DFT results

We ran DD-PBE0 on HSE06 geometries on a Mg-for-Si substitution in β-silicon nitride (charge -1, spin 1/2, about Cs symmetry, nucleus: N with 3 Si at 1.74 to 1.77 Å, 2.85 Å from the atom with the most spin, mean of 2 alike) and found that its ¹⁴N Fermi contact hyperfine constant is 5.62 MHz, its ¹⁴N anisotropic hyperfine constant b (A∥ = a + 2b) is 4.61 MHz, its ¹⁴N nuclear quadrupole coupling constant is -1.56 MHz and its net unpaired spin inside the atomic Voronoi polyhedron is 0.079 electrons.